Formula; Symmetry; Method; Result
thorium iron phosphide (ThFeP₂); P4/nmm; r2SCAN; "density 8.03 g/cm^3; energy above the convex hull of competing phases 138 meV/atom; energy of cohesion 5.31 eV atom⁻¹; total density of states (TDOS) at E_F 0.68 per eV per atom"
Cs2Zn3N2S; Cm; r2SCAN; "density 4.49 g/cm^3; energy of cohesion 2.65 eV atom⁻¹"
TlMnO(OH)3; C2; r2SCAN+U+rVV10; "density 5.91 g/cm^3; energy above the convex hull of competing phases 53 meV/atom"
MoMn₂CaBa₄O₁₂; R3m; r2SCAN+U; "density 5.70 g/cm^3; energy above the convex hull of competing phases 11 meV/atom"
barium aluminum silicide (BaAl₂Si₂); P3̄m1; PBE; "density 3.37 g/cm^3; energy above the convex hull of competing phases 32 meV/atom; energy of cohesion 3.86 eV atom⁻¹; total density of states (TDOS) at E_F 0.16 per eV per atom"
CuKAsO₄; Cc; r2SCAN; "density 3.93 g/cm^3; energy above the convex hull of competing phases -5 meV/atom; energy of cohesion 4.13 eV atom⁻¹"
Ti₃Mo₃Os₂ intermetallic; R32; r2SCAN; "density 11.00 g/cm^3; energy above the convex hull of competing phases 146 meV/atom; energy of cohesion 6.22 eV atom⁻¹; total density of states (TDOS) at E_F 0.65 per eV per atom"
vanadium rhenium ruthenium germanide (VReRuGe); P4/nmm; PBE; "density 12.25 g/cm^3; energy above the convex hull of competing phases 99 meV/atom; energy of cohesion 6.15 eV atom⁻¹; total density of states (TDOS) at E_F 0.27 per eV per atom"
K3Pt4Sn4; I-43m; PBE; "density 7.86 g/cm^3; energy above the convex hull of competing phases -30 meV/atom; energy of cohesion 3.85 eV atom⁻¹; total density of states (TDOS) at E_F 0.30 per eV per atom"
IrI₂Cl; C2/m; r2SCAN+rVV10; "density 6.68 g/cm^3; energy above the convex hull of competing phases 18 meV/atom; energy of cohesion 3.32 eV atom⁻¹"
BiSbI₂; C2/m; r2SCAN+rVV10; "density 6.18 g/cm^3; energy above the convex hull of competing phases 32 meV/atom; energy of cohesion 2.37 eV atom⁻¹"
Ra4GaTe5; C2/m; r2SCAN; "density 5.82 g/cm^3; energy of cohesion 3.65 eV atom⁻¹"
LiSr3TaO6; R-3c; r2SCAN; "density 5.85 g/cm^3; energy above the convex hull of competing phases -19 meV/atom; energy of cohesion 5.99 eV atom⁻¹"
cesium copper molybdenum selenide (CsCuMoSe₄); I4̄; r2SCAN; "density 4.82 g/cm^3; energy above the convex hull of competing phases -16 meV/atom; energy of cohesion 3.67 eV atom⁻¹"
Th3Pt4Sb4; I-42m; r2SCAN; "density 10.70 g/cm^3; energy above the convex hull of competing phases 187 meV/atom; energy of cohesion 5.63 eV atom⁻¹"
sodium lithium gallium phosphide (NaLi₂GaP₂); P4̄m2; r2SCAN+rVV10; "density 2.74 g/cm^3; energy above the convex hull of competing phases 26 meV/atom; energy of cohesion 3.09 eV atom⁻¹"